First-principles data

r2SCAN-D4//ωB97X-D3(BJ) predicts that gaseous PdCpF (name: (cyclopentadienyl)fluoropalladium) (remark: not checked against measurements) has a vertical detachment energy of the anion of 2.34 eV.

PBE0-D3(BJ)//ωB97X-D3(BJ) predicts that gaseous RhCl2(NH2) (name: amidodichlororhodium) (remark: not checked against measurements) has a vertical detachment energy of the anion of 3.20 eV.

r2SCAN-D4//ωB97X-D3(BJ) predicts that gaseous n-C3F7OCF=CF2 (name: perfluoro(propyl vinyl ether)) (remark: not checked against measurements) has a vertical detachment energy of the anion of 2.22 eV.

B2GP-PLYP-D3(BJ)//ωB97X-D3(BJ) gives gaseous GaMe2I (name: iododimethylgallium) (remark: not checked against measurements; probably a little low, as the bonds to iodine come out too short) a vertical detachment energy of the anion of 1.58 eV.